First-principles data

formula	symmetry	case	functional	remark	defect formation enthalpy ΔHf [eV]
Pd₁₂Ag₃Ge	P4/mmm	neutral Ge-on-Pd antisite (site 1 of 5), 32-atom cell, chemical potentials of the pure elements	TM	doubtful: it includes the strain energy of another functional's geometry	-1.47